| compound | space group | system | method | electron work function [eV] |
|---|---|---|---|---|
| (0001)-oriented AuPt3Sb8 surface | R-3 | 7.5 Å thin film | DFT-PBEsol | 4.67 |